PET-MAD-S 1.6+D3(BJ) (machine-learned potential) predicts that Zr2PtS4Se2 (Cm) has a bulk modulus of 37 GPa. PET-OMat-S (machine-learned potential) predicts that Cd5ZnSe5Te (P3) has a bulk modulus of 44 GPa. EAM (force field) predicts that Fe4NiPt5 (P4/mmm) has a bulk modulus of 213 GPa. MACE-MPA-0+D3(BJ) (machine-learned potential) predicts that ordered GaTe0.5Se0.5 (P3m1) (P3m1 ordering, 33% unlike pairs) has a bulk modulus of 33 GPa. PET-OMat-S (machine-learned potential) predicts that BiVF6 (Fm-3m) has a bulk modulus of 81 GPa. PET-OMAD-S (machine-learned potential) predicts that C2TiZr2 (P4/mbm) has a bulk modulus of 188 GPa. PBEsol predicts that CdCl3Rb (Pm-3m) (same cell size and shape as RbMnCl3) has a bulk modulus of 65 GPa. r2SCAN predicts that YTiGe (P4/nmm) has a bulk modulus of 93 GPa. r2SCAN gives AlMgNbOs (F-43m) a bulk modulus of 184 GPa. PET-OMat-S (machine-learned potential) gives Rh4Ni5 (I4/mmm) a bulk modulus of 203 GPa. r2SCAN predicts that ordered Al0.8Ga0.2P (I-4) has a bulk modulus of 91 GPa. SevenNet-l3i5 (machine-learned potential) gives Cr3Mo5 (Im-3m) a bulk modulus of 230 GPa. MACE-MPA-0 (machine-learned potential) predicts that C3Ga2Nb5 (R-3m) has a bulk modulus of 201 GPa. SevenNet-0 (machine-learned potential) predicts that STi3 (P6_322) (same cell size and shape as Zr3S) (remark: doubtful: it relaxed to a cell whose proportions differ from the given one's by over 8%) has a bulk modulus of 28 GPa. PBEsol predicts that C2Cr3HfN2 (R-3m) (remark: not the ground state) has a bulk modulus of 204 GPa. MACE-MPA-0 (machine-learned potential) gives HfLaO6Sb (P312) a bulk modulus of 121 GPa. PET-OMat-S (machine-learned potential) gives Co5Cu (P-6m2) a bulk modulus of 168 GPa. EAM (force field) predicts that AgCo4W3 (P3m1) has a bulk modulus of 154 GPa. MEAM (force field) predicts that Cu7Pd3 (C2/m) has a bulk modulus of 162 GPa. PBEsol gives CsCl-type InY a bulk modulus of 65 GPa. PET-MAD-S 1.6 (machine-learned potential) predicts that RaAgSCl (P4/nmm) has a bulk modulus of 42 GPa. r2SCAN gives Co3Mo2Al (P4/mmm) a bulk modulus of 252 GPa. MACE-MPA-0 (machine-learned potential) predicts that Al4BaSe7 (C2/c) has a bulk modulus of 32 GPa. PBEsol+D3 predicts that GaInMgSe4 (R3m) has a bulk modulus of 50 GPa.